crystal	space group	method	result
Al2SeSTe	Cc, monoclinic	SevenNet-l3i5 (machine-learned potential)	arithmetic mean of the Voigt and Reuss shear moduli 14.01 GPa; isotropic Young's modulus in the Voigt–Reuss–Hill (VRH) scheme 35.35 GPa; Voigt-Reuss-Hill Poisson ratio ν_VRH 0.262; polycrystalline P-wave velocity 3.557 km s⁻¹; polycrystalline transverse sound velocity 2.021 km s⁻¹; Debye temperature from elastic constants 219.4 K
HfZrRuN3	P3m1, trigonal	PET-OMat-S (machine-learned potential)	arithmetic mean of the Voigt and Reuss shear moduli 133.3 GPa; isotropic Young's modulus in the Voigt–Reuss–Hill (VRH) scheme 340.7 GPa; elastic modulus C11 464.2 GPa; elastic modulus C12 154.0 GPa; elastic modulus C13 193.7 GPa; elastic modulus C33 313.3 GPa
AlInGa2As3Sb	Amm2, orthorhombic	DFT (PBEsol)	arithmetic mean of the Voigt and Reuss shear moduli 32.24 GPa; isotropic Young's modulus in the Voigt–Reuss–Hill (VRH) scheme 81.96 GPa; ω_max(Γ) of the simulation cell 320.5 cm⁻¹; E_mix (ref. In2Ga2As3Sb and Al2Ga2As3Sb, both Amm2) 22.70 meV per atom; Voigt-Reuss-Hill Poisson ratio ν_VRH 0.271; empirically estimated Vickers hardness 4.868 GPa
SrGdO4	Cm, monoclinic	DFT (r2SCAN)	arithmetic mean of the Voigt and Reuss shear moduli 22.22 GPa; isotropic Young's modulus in the Voigt–Reuss–Hill (VRH) scheme 60.62 GPa; largest atomic spin magnetic moment 6.877 Bohr magnetons; Voigt-Reuss-Hill Poisson ratio ν_VRH 0.364; polycrystalline P-wave velocity 4.323 km s⁻¹; polycrystalline transverse sound velocity 2.000 km s⁻¹
Sb6O8S	R-3, rhombohedral	SevenNet-0 (machine-learned potential)	arithmetic mean of the Voigt and Reuss shear moduli 5.96 GPa; isotropic Young's modulus in the Voigt–Reuss–Hill (VRH) scheme 16.37 GPa; elastic modulus C11 55.05 GPa; elastic modulus C12 22.29 GPa; elastic modulus C13 6.17 GPa; elastic modulus C33 30.27 GPa
ZrPdCu4	F-43m	EAM (force field)	arithmetic mean of the Voigt and Reuss shear moduli 54.52 GPa; isotropic Young's modulus in the Voigt–Reuss–Hill (VRH) scheme 145.8 GPa; elastic modulus C11 203.7 GPa; elastic modulus C12 122.5 GPa; elastic modulus C44 66.39 GPa; Voigt-Reuss-Hill Poisson ratio ν_VRH 0.338
HfZr2MoN4	P-6m2, hexagonal	PET-MAD-S 1.6 (machine-learned potential)	arithmetic mean of the Voigt and Reuss shear moduli 155.4 GPa; isotropic Young's modulus in the Voigt–Reuss–Hill (VRH) scheme 381.7 GPa; elastic modulus C11 450.1 GPa; elastic modulus C12 131.1 GPa; elastic modulus C13 113.9 GPa; elastic modulus C33 487.9 GPa
SrPt4In	F-43m, cubic	PET-OMat-S (machine-learned potential)	arithmetic mean of the Voigt and Reuss shear moduli 40.48 GPa; isotropic Young's modulus in the Voigt–Reuss–Hill (VRH) scheme 109.7 GPa; elastic modulus C11 171.7 GPa; elastic modulus C12 102.7 GPa; elastic modulus C44 45.01 GPa; Voigt-Reuss-Hill Poisson ratio ν_VRH 0.355